DFT results

We ran DFT (PBEsol) on O8 Ti1 V2 Zr1 [P1, #1] and found that its energy of mixing from ZrVO4 and TiVO4 in the Pc structure is 24.14 meV/atom, its Poisson's ratio (Hill average) is 0.376, its longitudinal speed of sound in a polycrystal is 7.241 km/s, its transverse speed of sound in a polycrystal is 3.229 km/s and its elastic Debye temperature is 497.7 K.